Within MACE-MPA-0 (machine-learned potential), BaLaAgS3 (P21/m) is found to have a wavenumber of the lowest-lying optical phonon at the Brillouin zone centre (negative if imaginary) of 50.59 cm⁻¹.
Hg4ZnSe2Te3 (R3m) was studied in Stillinger-Weber (force field), where its wavenumber of the lowest-lying optical phonon at the Brillouin zone centre (negative if imaginary) equals 23.91 cm⁻¹.
InMg$_{7}$Sn$_{2}$ (I4/mmm, No. 139) was studied in PET-OMat-S (machine-learned potential), where its wavenumber of the lowest-lying optical phonon at the Brillouin zone centre (negative if imaginary) equals 54.32 cm⁻¹.
AuMg$_{2}$Sr (Cmcm, No. 63) was studied in GGA-PBEsol, where its wavenumber of the lowest-lying optical phonon at the Brillouin zone centre (negative if imaginary) equals 52.53 cm⁻¹.
Within SevenNet-l3i5+D3(BJ) (machine-learned potential), HgSe$_{2}$Sn (R3m, No. 160) is found to have a wavenumber of the lowest-lying optical phonon at the Brillouin zone centre (negative if imaginary) of 20.36 cm⁻¹.
Ti4CoCu3 (I4mm) was studied in GGA-PBEsol, where its wavenumber of the lowest-lying optical phonon at the Brillouin zone centre (negative if imaginary) equals 66.85 cm⁻¹.
ordered Hg$_{0.6}$Zn$_{0.4}$Te (C2, No. 5) was studied in Stillinger-Weber (force field), where its wavenumber of the lowest-lying optical phonon at the Brillouin zone centre (negative if imaginary) equals 54.48 cm⁻¹.
Within EAM (force field), AlCu$_{5}$Ni$_{6}$ (Immm, No. 71) is found to have a wavenumber of the lowest-lying optical phonon at the Brillouin zone centre (negative if imaginary) of 108.5 cm⁻¹.
Within EAM (force field), TiTaFeCo (F-43m) is found to have a wavenumber of the lowest-lying optical phonon at the Brillouin zone centre (negative if imaginary) of 178.6 cm⁻¹.
Fe5Ni6Cu (Cmmm) was studied in EAM (force field), where its wavenumber of the lowest-lying optical phonon at the Brillouin zone centre (negative if imaginary) equals 140.6 cm⁻¹.
AsSe$_{3}$Ti$_{3}$ (P6$_{3}$/m, No. 176) was studied in GGA-PBEsol, where its wavenumber of the lowest-lying optical phonon at the Brillouin zone centre (negative if imaginary) equals 83.14 cm⁻¹.
MnRh3Pt (P21/m) was studied in PET-OMat-S (machine-learned potential) (remark: not the ground state), where its wavenumber of the lowest-lying optical phonon at the Brillouin zone centre (negative if imaginary) equals 115.3 cm⁻¹.
Within PET-MAD-S 1.6 (machine-learned potential), CdHg$_{2}$S$_{3}$ (Cmc2$_{1}$, No. 36) is found to have a wavenumber of the lowest-lying optical phonon at the Brillouin zone centre (negative if imaginary) of 23.40 cm⁻¹.
La$_{3}$RuSn (P2$_{1}$/m, No. 11) was studied in GGA-PBEsol, where its wavenumber of the lowest-lying optical phonon at the Brillouin zone centre (negative if imaginary) equals 41.99 cm⁻¹.
Within PET-OMat-S (machine-learned potential), Hf$_{2}$Si$_{2}$Ta (P4/mbm, No. 127) is found to have a wavenumber of the lowest-lying optical phonon at the Brillouin zone centre (negative if imaginary) of 89.57 cm⁻¹.
CoNi$_{3}$Pt$_{3}$ (Imm2, No. 44) was studied in GGA-PBEsol, where its wavenumber of the lowest-lying optical phonon at the Brillouin zone centre (negative if imaginary) equals 64.29 cm⁻¹.
Within GGA-PBEsol, Ca$_{3}$GaZn$_{2}$ (P4/mmm, No. 123) is found to have a wavenumber of the lowest-lying optical phonon at the Brillouin zone centre (negative if imaginary) of 85.55 cm⁻¹.
Within GGA-PBEsol, Ag3Cu (P-6m2) is found to have a wavenumber of the lowest-lying optical phonon at the Brillouin zone centre (negative if imaginary) of 53.18 cm⁻¹.
Within GGA-PBEsol, CuIn$_{2}$Sn$_{2}$ (C2/c, No. 15) is found to have a wavenumber of the lowest-lying optical phonon at the Brillouin zone centre (negative if imaginary) of 34.60 cm⁻¹.
Within GGA-PBEsol, Hf3Zr3GaBi2 (P-62m) is found to have a wavenumber of the lowest-lying optical phonon at the Brillouin zone centre (negative if imaginary) of 75.23 cm⁻¹.
Within PET-OMat-S+D3(BJ) (machine-learned potential), PbCdI4 (C2/m) is found to have a wavenumber of the lowest-lying optical phonon at the Brillouin zone centre (negative if imaginary) of 31.91 cm⁻¹.
AlCoIrMn (F$\bar{4}$3m, No. 216) was studied in r²SCAN, where its wavenumber of the lowest-lying optical phonon at the Brillouin zone centre (negative if imaginary) equals 185.6 cm⁻¹.
Within GGA-PBEsol, AgAl$_{2}$AuO$_{4}$ (P$\bar{6}$m2, No. 187) is found to have a wavenumber of the lowest-lying optical phonon at the Brillouin zone centre (negative if imaginary) of 59.89 cm⁻¹, a ⟨ε$_{∞}$⟩ of 7.370 and an orientationally averaged refractive index in the long-wavelength limit of 2.715.
ordered Hf$_{0.5}$Ti$_{0.5}$N (P$\bar{3}$m1, No. 164) was studied in PET-MAD-S 1.6 (machine-learned potential), where its wavenumber of the lowest-lying optical phonon at the Brillouin zone centre (negative if imaginary) equals 77.93 cm⁻¹.
AsAuC$_{2}$Ta$_{4}$ (P$\bar{6}$m2, No. 187) was studied in PET-OMat-S (machine-learned potential), where its wavenumber of the lowest-lying optical phonon at the Brillouin zone centre (negative if imaginary) equals 61.83 cm⁻¹.
Within GGA-PBEsol, NO$_{2}$Zr$_{6}$ (Pnnm, No. 58) is found to have a wavenumber of the lowest-lying optical phonon at the Brillouin zone centre (negative if imaginary) of 86.74 cm⁻¹.
AgAlZr (I4mm, No. 107) was studied in EAM (force field), where its wavenumber of the lowest-lying optical phonon at the Brillouin zone centre (negative if imaginary) equals 108.5 cm⁻¹.
Within MACE-MPA-0 (machine-learned potential), NiRh$_{8}$ (I4/mmm, No. 139) is found to have a wavenumber of the lowest-lying optical phonon at the Brillouin zone centre (negative if imaginary) of 127.8 cm⁻¹.
Within PET-OMat-S (machine-learned potential), AlMnV$_{4}$ (P4/mmm, No. 123) is found to have a wavenumber of the lowest-lying optical phonon at the Brillouin zone centre (negative if imaginary) of 130.9 cm⁻¹.
Within SevenNet-l3i5 (machine-learned potential), Ga3Al2PSb4 (R3m) is found to have a wavenumber of the lowest-lying optical phonon at the Brillouin zone centre (negative if imaginary) of 31.04 cm⁻¹.
Fe$_{7}$Zr$_{6}$ (R$\bar{3}$m, No. 166) was studied in PET-OMat-S (machine-learned potential), where its wavenumber of the lowest-lying optical phonon at the Brillouin zone centre (negative if imaginary) equals 70.00 cm⁻¹.
AsCuMg (P3m1, No. 156) was studied in MACE-MPA-0 (machine-learned potential), where its wavenumber of the lowest-lying optical phonon at the Brillouin zone centre (negative if imaginary) equals 56.09 cm⁻¹.